Q: What does DFT-r2SCAN give for a Zn atom (neighbours O at 1.88, 1.90 and 1.95 Å; nearest metal Zn at 3.07 Å; 2.02 Å from the defect) at an O vacancy (charge +1; the missing O was bonded to 1 Ga and 2 Zn; nearest metals Ga at 1.6 Å, Zn at 2.0 Å, Zn at 2.4 Å, Ga at 2.7 Å and Ga at 2.7 Å) in amorphous InGaZnO4 (cooled at 270 K/ps) (remark: a learned potential made the glass; this form is never the stable one in HSE06)?
A: The s-projected atomic spin population (PAW sphere) is 0.002 electrons, the p-orbital spin population in the atom's PAW sphere is 0.011 electrons and the atomic d spin population ρd within the PAW radius is 0.013 electrons.

Q: What does DFT-PBEsol give for the Au impurity on the (0001) surface of Ru [P6_3/mmc, hexagonal] ((01-19) vicinal, no reconstruction, average terrace width 10.5 Å, alternating A/B steps, first-layer Au_Ru at the base of step B (close-packed, triangular microfacet), 1 Au/8.1 Å of step)?
A: The height relative to the unrelaxed step edge is -1.96 angstrom, the Δx from the unrelaxed step edge (+x towards the lower terrace) is 0.89 angstrom and the d_min(Au-Ru) is 2.65 angstrom.

Task: estimate the DFT-r2SCAN result for Mo [Im-3m, cubic] (under [111] uniaxial tensile stress).
Answer: lateral strain in the [1-10] direction at 1% elongation -0.3 %, lateral strain in the [1-10] direction at 2.5% elongation -0.8 %, lateral strain in the [1-10] direction at 5% elongation -1.6 %, lateral strain in the [1-10] direction at 7.5% elongation -2.3 %, lateral strain in the [1-10] direction at 10% elongation -3.0 % and lateral strain in the [1-10] direction at 12.5% elongation -3.7 %

Task: estimate the HSE06 on r²SCAN geometries result for a Zn atom (bonded to 4 O at 1.94 to 2.01 Å) in non-crystalline In–Ga–Zn oxide with [In]:[Ga]:[Zn] = 1:1:4 (pristine, quenched model 2) (remark: such values missed their lab check; a learned potential made the glass; the sign means little, as η is near 1).
Answer: zinc-67 quadrupolar coupling C_Q -15.0 MHz

Task: estimate the DFT-r2SCAN result for arsenic interstitial migration in bixbyite In2O3 [Ia-3, cubic] (path: the lowest for long-range travel, charge +3) (remark: not checked against measurements).
Answer: migration barrier 1.61 eV

Task: estimate the DD-r²SCAN result for the point defect S_O in m-HfO2 (at the O site with 3 Hf neighbors (average distance 2.08 Å), spin moment 0 μB in the +2 charge state and 1 μB in the +1 charge state) (remark: it has rearranged away from the named sites; a lower electronic state was found; one charge is never the lowest (negative U); the host also self-traps holes; such values missed their lab check).
Answer: vertical emission energy for radiative capture of a hole by the defect in charge state +1 0.41 eV and Franck-Condon photoionization energy for hole release from charge +2 5.24 eV

Q: What does rev-vdW-DF2//r²SCAN+rVV10 give for the reaction [C2H3O2]* + WCl5 → Cl* + [C2H3O2]WCl4* at a full inhibitor layer of acetic acid (bound by AcOH + OH* → C2H3O2* + H2O; 5.4 per nm²), less one molecule per cell, on a-Al2O3 (7.2 OH/nm²) (1.11 nm² surface unit cell) (remark: not checked against measurements; from a constrained structure, not a true saddle; one patch of a glass that a learned potential made; the reference layer relaxed to a lower form; the slab has a lower form)?
A: The energy of the transition state with respect to the separated reactants is 0.37 eV and the transition-state energy relative to the adsorbed state is 1.79 eV.

Task: estimate the transition-state theory on r²SCAN+rVV10 result for HfCl4 adsorbed on a full inhibitor layer of methanethiol (bound by MeSH → CH3S* + ½ H2; 8.1 per nm²) on W(110) (clean surface) (in-plane cell area 1.48 nm², pressure of the gas 10 Pa) (remark: not checked against measurements; with estimated vibrations).
Answer: log₁₀ of the equilibrium fractional surface coverage of the undissociated molecule at 250 °C, reactions excluded -9.0

Q: What does DFT-r2SCAN give for the inclusion of four cubically stacked layers on (0001) in Hf [P63/mmc] (both faces together) (remark: rough)?
A: The excess volume per unit fault area, ΔV/A is 0.20 angstrom.

Q: What does optB86b-vdW give for a 3-layer stack of MoS2 in AbA BcB CaC stacking (sites lettered from the bottom, anions in capitals) (remark: not checked against measurements)?
A: The calculated Eg is 1.10 eV.

Task: estimate the r²SCAN+rVV10 result for HNiPr2 on clean Cu(111) (adsorbed without dissociation, 1.14/nm²).
Answer: shortest N-Cu bond length between adsorbate and surface 2.19 angstrom, maximum change in C–N bond length upon adsorption 0.035 angstrom, largest change in d(C–C) from the free to the adsorbed molecule -0.016 angstrom and maximum change in C–H bond length upon adsorption 0.010 angstrom

Q: What does RPBE//rev-vdW-DF2 give for the reaction SiH3SiH2SiH2* → SiH2SiH2* + SiH3* on Ni/Si-terminated NiSi(111) (remark: not checked against measurements)?
A: The energy of reaction with all species adsorbed separately is -1.04 eV.

Task: estimate the rev-vdW-DF2//r²SCAN+rVV10 result for NF2/α-cristobalite SiO2(101), single-silanol density 4.9 nm⁻² (coverage 0.61 per nm², reacted: split into NOHF (with OH from the surface, unbound) and F (on Si), 1 F-N bond opened) (remark: the same calculation in r2SCAN+rVV10 missed its lab check; other products may be lower).
Answer: reactive chemisorption energy, gas-phase reference (negative = exothermic) -1.44 eV

Q: What does PBEsol + Boltzmann transport with a constant mean free path give for Ca1 Cu2 O7 Sr2 Tl1 [P4/mmm, tetragonal] (crystal structure from r2SCAN) (remark: not checked against measurements)?
A: The relative resistivity change in a transverse magnetic field (orbital effect, averaged over three axes, B times mean free path of 100 T nm) is 0.71 %, the relative resistivity change in a transverse magnetic field (orbital effect, averaged over three axes, B times mean free path of 1000 T nm) is 33 %, the longitudinal orbital MR ratio [ρ(B) − ρ(0)]/ρ(0) at Bℓ = 100 T nm, three-axis mean is 0.16 % and the longitudinal orbital MR ratio [ρ(B) − ρ(0)]/ρ(0) at Bℓ = 1000 T nm, three-axis mean is 7.2 %.

Task: estimate the PBEsol on r²SCAN geometries result for Re solute atom at an Nb lattice site, coherent TB on (112), in Nb [Im-3m, cubic] (after a lateral shift from the ideal structure) (remark: not checked against measurements).
Answer: segregation energy at the site closest to the fault plane (negative = bound) 0.237 eV and E_seg at the most stable site near the fault, negative for binding 0.064 eV

Q: What does CCSD(T)//PBE0-D3(BJ) give for the gas-phase reaction BMe2I → BMe2 + I (remark: not checked against measurements)?
A: The bond dissociation enthalpy, ΔH_298 is 359.5 kJ mol⁻¹.

Task: estimate the B2GP-PLYP-D3(BJ)//ωB97X-D3(BJ) result for gas-phase AlCl2(OSiH3) fragmentation yielding AlCl2 and SiH3O (remark: not checked against measurements).
Answer: bond strength (BDE, 0 K) 5.75 eV

Q: What does rev-vdW-DF2 give for free-standing monolayer 2H-WS2 with V replacing W beside a missing S atom (remark: such values missed their lab check)?
A: The (0/-1) acceptor level above the valence band is 0.52 eV, the (0/-1) acceptor level below the conduction band is 1.34 eV, the CTL (0/-1) w.r.t. vacuum is -5.41 eV, the (-1/-2) double acceptor level above the valence band is 2.67 eV, the (-1/-2) double acceptor level below the conduction band is -0.80 eV and the CTL (-1/-2) w.r.t. vacuum is -3.26 eV.

Task: estimate the DFT (LDA) result for polar orthorhombic (Pca21) ZrO2 with Dy on 12.5% of the cation sites and compensating vacancies on 3.12% of the O sites (stress-free, one quasi-random Zr28Dy4O62 cell) (remark: not checked against measurements; a more distorted form of the stress-free polar phase is lower).
Answer: VRH bulk modulus 218 GPa and shear modulus (Voigt–Reuss–Hill average) 88 GPa

Task: estimate the DFT-HSE06 result for polar orthorhombic (Pca21) HfO2 with Dy on 6.25% of the cation sites and compensating vacancies on 1.56% of the O sites (stress-free, Hf30Dy2O63 SQS supercell, one configuration) (remark: not checked against measurements; 4f levels left out).
Answer: calculated Eg (counting any defect levels) 5.00 eV

Task: estimate the ωB97M-V//ωB97X-D3(BJ) result for the gas-phase reaction SiCl(CH3)3 + Si(OSiH3)3 → Si(CH3)3 + SiCl(OSiH3)3 (second reactant: a molecular model of an E′ centre, which is a threefold Si with an unpaired electron; surface modeled: silica).
Answer: κ_Eck at 100 °C for the highest-lying TS 1, κ_Eck at 200 °C for the highest-lying TS 1, κ_Eck at 300 °C for the highest-lying TS 1 and κ_Eck at 400 °C for the highest-lying TS 1

Task: estimate the scalar-relativistic Hartree-Fock result for an isolated pair of neutral Sc and Ta atoms (lowest electronic state found, head-on collision, by centre-of-mass energy) (remark: not checked against measurements).
Answer: apsis of the collision at 300 eV 0.843 angstrom, apsis of the collision at 1000 eV 0.614 angstrom and apsis of the collision at 3000 eV 0.4381 angstrom

Q: What does r²SCAN+rVV10 give for the reaction SiHSiH3(g) + H* → SiH2(SiH3)* (insertion in a surface bond) at a surface Si atom on H-passivated Si(111) (surface cell area 1.15 nm²) (remark: a structure isn't fully relaxed)?
A: The ΔZPE of reaction (separated reactants → product) is 0.12 eV.

Q: What does RPBE give for non-defect In-O bond near the interface of a-InGaZn4O7 covered by a-Al2O3 (2.0 Å into the amorphous InGaZn4O7 from interface 2, total charge 0, reaction: In-O + H2O → In-OH + H-O) (remark: one path at one site in one model; not checked against measurements)?
A: The reaction energy ΔEr (EFS − EIS) is 0.45 eV.